Calculations on a defect pair of Na in an interstitial position and a B-on-Si substitution ($\mathrm{Na_{i}}$–$\mathrm{B_{Si}}$) in α-quartz silica (C1-symmetric defect with net charge +1) with HSE06 at r²SCAN's lattice yield a ⟨d(B–O)⟩ over 3 O neighbors of the defect B of 1.364 Å.